Simulation summary

[a mean-field microkinetic model on RPBE//rev-vdW-DF2 (worse than guessing on published processes)] thermal atomic layer deposition of Rh on Rh(100) using [RhCl(CO)2]2, O2 and H2, pulsed in that order, doses: 10 Pa for 2 s then 100 Pa for 10 s then 100 Pa for 10 s, with 5 s purges (remark: this model missed its lab check; the model has no sink for the precursor's carbon, so any that stays limits growth; saturation is unsure, as dense layers rebuild the surface; self-limited growth): net Rh growth per cycle (100 °C) = 6.9 atoms/nm²